Simulation summary

Task: estimate the HSE06 result for the lead tin titanium oxide Pb₂SnTiO₆ (space group P4/mmm, no. 123).
Answer: calculated band gap 3.48 eV

Task: estimate the PBEsol result for Zn₄Mg₄S₅Se₃ (space group R3m, no. 160) (-2% (0001) biaxial strain).
Answer: lattice parameter along the a axis 3.874 Å, cell length c 79.35 Å, ρ_calc 3.652 g cm⁻³, avg. NN distance r_NN 2.378 Å, shortest S–neighbor distance in the first coordination shell 2.307 Å and maximum first-shell bond length around sulfur 2.445 Å

Q: What does r2SCAN give for LaCo2C2 (space group I4/mmm)?
A: The average volume per atom is 12.1 Å^3/atom.

Q: What does PBEsol give for Sc3In2N5 (space group R-3m) (+0.8% biaxial strain in the (0001) plane) (remark: doubtful: the differences between the cells may be largely numerical noise or rounding)?
A: The directional harmonic mean hole mass ⟨1/m_h*⟩⁻¹ is 0.401 m0.